Calculated properties

According to a collision-limit estimate on ωB97M-V//PBE0-D3(BJ), the gas-phase reaction Zr(NEt2)4 → Zr(NEt2)3 + NEt2 (remark: not checked against measurements) has a log10 of an upper bound on the high-pressure rate constant in s⁻¹ at 200 °C of -20.3, a log10 of an upper bound on the high-pressure rate constant in s⁻¹ at 300 °C of -13.1 and a log10 of an upper bound on the high-pressure rate constant in s⁻¹ at 400 °C of -8.1.